First-principles data

compound, symmetry, system, functional, remark, result
orthorhombic Cd4SeS3, "Pmn21, orthorhombic", "Se-on-Cd antisite defect, crystallographic site 4b, atomic coordinates (0.24, 0.66, 0.98)", DD-RSH-CAM, -, (−1/−2) level relative to the valence band maximum 2.30 eV; (−1/−2) level's depth below the conduction band minimum 0.31 eV
monoclinic gallium(III) oxide, -, complex of an O self-interstitial and an O self-interstitial, PBE0, O_i–O_i(-4) may not be converged, (−2/−4) level relative to the valence band maximum 4.27 eV